rearranged form of fluorinated monoclinic HfO2(-111), with F, then modified (O replaced by 2 F: 4.6 per nm²), recoil ejection of HfF4 from the surface, collective kick of the HfF₄ unit (shared ligands in) along the surface normal, outward, 2 Hf–F and 2 F–Hf bonds to the surface, Hf at −1.26 Å relative to the highest atom, 1.31 nm² cell, 0 K, one 4.253 eV trajectory by r2SCAN molecular dynamics (remark: may be off, as the trajectory didn't conserve energy well) -> peak restoring force on the HfF₄ group 3.66 eV/Å, outward z-displacement of HfF₄ at the point of maximum force 0.39 Å, emission angle θ with respect to the surface normal as the HfF₄ comes clear 52 deg, translational kinetic energy of HfF₄ parallel to the surface at the moment of escape 0.34 eV, kinetic energy of the HfF₄ group about its centre of mass as it comes free 0.27 eV, slab kinetic energy at the moment of HfF₄ escape 0.69 eV